DFT results

* CuPS3 [No. 148]: r2SCAN+rVV10 E_f -0.2 eV/atom
* monoclinic ZrO2, Ti_Zr–v_O center: PBE0 (3+/2+) CTL above the VBM 0.61 eV, (2+/+) CTL above the VBM 3.55 eV, (+/0) CTL above the VBM 4.56 eV, (0/-) CTL above the VBM 4.80 eV